compound; case; method; remark; result
aqueous-phase silicon–oxygen bond scission by OH⁻ in silicon oxynitride modeled as the Si(NH2)2(OH)-OSiH3 cluster; microsolvated by 3 extra waters, 1 mol/L etchant, associative route; PBE0-D3(BJ)/SMD//B3LYP-D4; this method missed its lab check; "Gibbs free energy of the reactant complex relative to the separated reactants at 25 °C -10.1 kJ mol⁻¹; G(TS1) − G(separated reactants) for Si–O bond formation with H transfer at 25 °C 51.4 kJ mol⁻¹; free energy of the adduct intermediate relative to the isolated reactants at 25 °C 17.8 kJ mol⁻¹; G(TS2) − G(separated reactants) for the Si–O bond-breaking step at 25 °C 38.5 kJ mol⁻¹; G(product complex) − G(separated reactants) at 25 °C 3.7 kJ mol⁻¹"
(101) surface of α-cristobalite SiO2 with 4.9 Q³ silanols/nm²; band of the bend of OH bonded to Ga and Si (one mode per cell) at the reacting site after the step O-H* + GaMe3 → O-GaMe2* + CH4, 1.6 nm² per periodic cell; r2SCAN+rVV10; "not checked against measurements; the product may have lower forms"; infrared band strength per cell for out-of-plane polarisation 77 km/mol